Simulation summary

Within SevenNet-l3i5 (machine-learned potential), AgTi (No. 129) (on the lattice of TiCu) is found to have a lowest ω_opt(Γ) (< 0 if imaginary) of 145.1 1/cm.

Within DFT (PBEsol), Pd3Mg2O8 (No. 186) (on the lattice of Mg2Ni3O8) is found to have a lowest ω_opt(Γ) (< 0 if imaginary) of 83.72 1/cm.

Within MACE-MPA-0 (machine-learned potential), CsKCdSe2 (P-4m2) is found to have a lowest ω_opt(Γ) (< 0 if imaginary) of 28.35 1/cm.

A freestanding sheet of tantalum disulphide (+1% biaxial strain in its plane) was studied in SevenNet-0 (machine-learned potential), where its lowest ω_opt(Γ) (< 0 if imaginary) equals 120.7 1/cm.